Computed values

Formula & Case & Functional & Remark & Base-10 logarithm of the uptake rate on W(110) relative to HfO$_2$ at 150 °C & Base-10 logarithm of the uptake rate on W(110) relative to HfO$_2$ at 250 °C & Base-10 logarithm of the uptake rate on W(110) relative to HfO$_2$ at 350 °C \\
\hline
bare W(110) surface relative to amorphous HfO$_2$ with 6.7 OH nm⁻² & initial uptake of tetrakis(tert-butoxo)hafnium after the inhibitor butanal (100 Pa; a full layer wherever it stays), precursor at 10 Pa & transition-state theory on rev-vdW-DF2//r²SCAN+rVV10 (no better than guessing on published processes) & this method missed its lab check on sticking probabilities; first steps on ideal surfaces, not a film's selectivity; one patch of a glass that a learned potential made; this approach missed its lab check on selectivity; uptake on HfO2 is rough; uptake on W(110) may be too high & -33.7 & -29.4 & -26.2 \\